We ran unimolecular rate theory on r2SCAN-D4//PBE0-D3(BJ) on gaseous Ti(CH3CH(CH3)O)4 (10 Pa in N2 carrier gas at 100 Pa) (remark: the same calculation in ωB97M-V missed its lab check on main-group rates) and found that its common logarithm of the total one-step unimolecular decomposition rate constant, in s⁻¹, at 100 °C is -13.3, its common logarithm of the total one-step unimolecular decomposition rate constant, in s⁻¹, at 200 °C is -7.6, its common logarithm of the total one-step unimolecular decomposition rate constant, in s⁻¹, at 300 °C is -3.8, its common logarithm of the total one-step unimolecular decomposition rate constant, in s⁻¹, at 400 °C is -1.2 and its temperature for a total one-step unimolecular decomposition rate of 0.01 s⁻¹ is 365 °C.

When one CO molecule in amorphous SiBCN (hydrogen content 8 at.%, cell composition Si28B24N54C8H10) is calculated with transition-state theory on rev-vdW-DF2 on r2SCAN+rVV10 geometries (remark: not checked against measurements; the glass is a bond-switching model; may hold only below about 10^4 Pa; for the intact gas, which may also react with the glass; may be too low, as a cell with no path isn't counted; uncertain by an order of magnitude or more; a real film may be far more permeable), the dilute-gas permeability at 25 °C (log10 of the value in mol/(m s Pa), median of 4 cells) is -34.4.